First-principles data

crystal	method	remark	result
a single Ru adatom on Ta(110) with Sn in a quarter of its top layer	transition-state theory on r2SCAN+rVV10	not checked against measurements; probably depends on the cell's size; the added element's arrangement is assumed	per-path rate constant for hopping in the lowest-barrier direction at 25 °C 2e-14 s⁻¹; per-path rate constant for hopping in the lowest-barrier direction at 100 °C 3.4e-09 s⁻¹; per-path rate constant for hopping in the lowest-barrier direction at 250 °C 0.0032 s⁻¹; per-path rate constant for hopping in the lowest-barrier direction at 400 °C 6.6 s⁻¹
one ruthenium atom adsorbed on a graphene sheet	transition-state theory on PBEsol with r2SCAN+rVV10's prefactor	the same calculation in r2SCAN+rVV10 missed its lab check on barriers	per-path rate constant for hopping in the lowest-barrier direction at 25 °C 0.23 s⁻¹; per-path rate constant for hopping in the lowest-barrier direction at 100 °C 130 s⁻¹; per-path rate constant for hopping in the lowest-barrier direction at 250 °C 180000 s⁻¹; per-path rate constant for hopping in the lowest-barrier direction at 400 °C 9.5e+06 s⁻¹
single adsorbed W atom on W(110) surface-alloyed with Ga to 25% of the top layer	transition-state theory on RPBE with r2SCAN+rVV10's prefactor	not checked against measurements; the added element's arrangement is assumed	per-path rate constant for hopping in the lowest-barrier direction at 25 °C 2.3e-16 s⁻¹; per-path rate constant for hopping in the lowest-barrier direction at 100 °C 9.1e-11 s⁻¹; per-path rate constant for hopping in the lowest-barrier direction at 250 °C 0.00022 s⁻¹; per-path rate constant for hopping in the lowest-barrier direction at 400 °C 0.76 s⁻¹
Cu monomer on Co(0001) with a quarter of the first-layer atoms replaced by Au	transition-state theory on RPBE	not checked against measurements; the added element's arrangement is assumed	per-path rate constant for hopping in the lowest-barrier direction at 25 °C 6.1e+07 s⁻¹; per-path rate constant for hopping in the lowest-barrier direction at 100 °C 5.2e+08 s⁻¹; per-path rate constant for hopping in the lowest-barrier direction at 250 °C 5.9e+09 s⁻¹; per-path rate constant for hopping in the lowest-barrier direction at 400 °C 2.3e+10 s⁻¹
a single Ta adatom on Ni(111)	transition-state theory on RPBE	the same calculation in r2SCAN+rVV10 missed its lab check on barriers	per-path rate constant for hopping in the lowest-barrier direction at 25 °C 4e+10 s⁻¹; per-path rate constant for hopping in the lowest-barrier direction at 100 °C 9e+10 s⁻¹
single Ni atom adsorbed on Al(111)	transition-state theory on RPBE with r2SCAN+rVV10's prefactor	the same calculation in r2SCAN+rVV10 missed its lab check on barriers; only a scale, as the barrier is under 3 kT	per-path rate constant for hopping in the lowest-barrier direction at 25 °C 2.3e+11 s⁻¹; per-path rate constant for hopping in the lowest-barrier direction at 100 °C 3.9e+11 s⁻¹; per-path rate constant for hopping in the lowest-barrier direction at 250 °C 7e+11 s⁻¹; per-path rate constant for hopping in the lowest-barrier direction at 400 °C 9.6e+11 s⁻¹
Mo monomer on Ru(0001) with a quarter of the first-layer atoms replaced by Ga	transition-state theory on PBEsol	not checked against measurements; the added element's arrangement is assumed	per-path rate constant for hopping in the lowest-barrier direction at 25 °C 2.9e-09 s⁻¹; per-path rate constant for hopping in the lowest-barrier direction at 100 °C 4.9e-05 s⁻¹; per-path rate constant for hopping in the lowest-barrier direction at 250 °C 3.3 s⁻¹; per-path rate constant for hopping in the lowest-barrier direction at 400 °C 1500 s⁻¹
Cu monomer on Mo(110) with a quarter of the first-layer atoms replaced by Mn	transition-state theory on RPBE with PBEsol's prefactor	not checked against measurements; the added element's arrangement is assumed	per-path rate constant for hopping in the lowest-barrier direction at 25 °C 2.3e+07 s⁻¹; per-path rate constant for hopping in the lowest-barrier direction at 100 °C 2.3e+08 s⁻¹; per-path rate constant for hopping in the lowest-barrier direction at 250 °C 3.1e+09 s⁻¹; per-path rate constant for hopping in the lowest-barrier direction at 400 °C 1.3e+10 s⁻¹